Computed values

With r2SCAN, we obtain for B2Nb5Sn (I4/mcm) a formation energy from the elements of -0.48 eV per atom.
Calculations on H6NdRh (R-3m) with r2SCAN yield a formation energy from the elements of -0.49 eV per atom.
With r2SCAN, we obtain for Cu2GeV (P4/mmm) a formation energy from the elements of -0.07 eV per atom.
With r2SCAN, we obtain for Ga3La2Ni2 (C2/m) a formation energy from the elements of -0.57 eV per atom.
Calculations on As2Cs2Te5 (P-1) with r2SCAN+rVV10 yield a formation energy from the elements of -0.44 eV per atom.
With r2SCAN, we obtain for NaEuPO4 (Cmcm) a formation energy from the elements of -2.77 eV per atom.
Calculations on La3Sc2Sn3 (P6_3/mcm) with r2SCAN yield a formation energy from the elements of -0.76 eV per atom.
Calculations on Ca2Cd3O5 (C2/m) with r2SCAN yield a formation energy from the elements of -2.06 eV per atom.